DFT results

formula; system; theory; remark; result
reaction MoO2(acac)2* + O* → MoO2(CH3C(O)CHC(CH2)O)(acac)* + OH* on Mo(321); acac: acetylacetonate; r2SCAN+rVV10//rev-vdW-DF2; this method puts whole depositions too far uphill; reaction energy (each species adsorbed separately) -0.85 eV
sp²-bonded amorphous BN; reaction B-N + H2S → B-SH + H-N of one molecule with one B-N bond, scission of a representative 1.46 Å bond, with 3 N around the attacked boron and 3 B around the leaving nitrogen, whose other bonds lie 121° and 129° from it; r2SCAN+rVV10; "this method missed its lab check on reaction energies; the glass is a bond-switching model"; reaction energy (from the free gas and the empty glass, negative if favourable) 0.34 eV
clean InAs(110) surface; "etch step (*As)(*Br)InBr2 → the surface without it + InBr3(g) (InBr3 leaving; once the site has reacted with 3 Br2), 1.57 nm² slab cell"; ωB97M-V//r2SCAN+rVV10; not checked against measurements; reaction energy (to the separated products) 1.42 eV
H2* → 2 H* over hfac-covered Ir(211) at an hfac density of 2.2 nm⁻²; 1.82 nm² cell, hfac: hexafluoroacetylacetonate; r2SCAN+rVV10//rev-vdW-DF2; "not checked against measurements; it may split as it lands"; reaction energy (each species adsorbed separately) -1.04 eV
Mo(NH3)P(PF3)* dissociation to Mo(NH3)P* + PF3* on β-Mo2N(001) (Mo/N termination); -; r2SCAN+rVV10//rev-vdW-DF2; this method puts whole depositions too far uphill; reaction energy (each species adsorbed separately) 0.27 eV
H loss from CH3CH(CH2)CH3* to give CH3C(CH2)CH3* and H* on the Al-terminated (110) facet of Al3Ta already carrying 17.2 Al adatoms per nm²; slab cell with a surface area of 1.4 nm²; RPBE//rev-vdW-DF2; "not checked against measurements; the surface itself rearranges"; reaction energy (each species adsorbed separately) 0.76 eV
conversion of adsorbed HCOOH to adsorbed CHOH plus adsorbed oxygen on Rh(111) covered beforehand by 1.3 hfac per nm²; 1.57 nm² cell, hfac: hexafluoroacetylacetonate; r2SCAN+rVV10//rev-vdW-DF2; "not checked against measurements; the slab's lower magnetic state isn't used"; reaction energy (each species adsorbed separately) 0.10 eV
HCOOH* → CHOH* + O* on Ru(10-15) precovered with 8.9 O/nm²; slab cell with a surface area of 1.35 nm²; r2SCAN+rVV10//rev-vdW-DF2; "not checked against measurements; the layer rearranges into a higher form than its reference, and a lower one may exist; the search may have missed a lower arrangement of the layer"; reaction energy (each species adsorbed separately) 0.82 eV
the reaction CCHCHCHCCC* → CCHCHCHC* + C2* on Al/Ru-terminated RuAl(110); -; optB88-vdW//rev-vdW-DF2; not checked against measurements; reaction energy (each species adsorbed separately) -0.27 eV
reaction NiCp(NO)* → Ni(cyclo[CCHCHCHCH])(NO)* + H* on Al-terminated NiAl(100); -; r2SCAN+rVV10//rev-vdW-DF2; "this method puts whole depositions too far uphill; an adsorbate's ring lies on the surface, and has nearly left its metal"; reaction energy (each species adsorbed separately) -0.27 eV
LiF(100); ligand transfer F* + SiHCl(CH3)2 → H* + SiFCl(CH3)2, which hands H to a top Li atom (originally bonded to 5 F), 1.18 nm² slab cell; r2SCAN+rVV10; "not checked against measurements; a surface atom is also pulled from its site"; reaction energy (from the separated reactants to the adsorbed products, before desorption) 2.34 eV
the reaction Al(N(CH3)2)Cl2* → AlCl2* + N(CH3)2* on Al-terminated Ni2Al3(10-11); -; RPBE//rev-vdW-DF2; this method puts whole depositions too far uphill; reaction energy (each species adsorbed separately) 0.13 eV